Calculated properties

rhombohedral Cu3Co3WO8 in R-3m, rhombohedral | PBE+U | largest atomic spin magnetic moment: 2.670 μB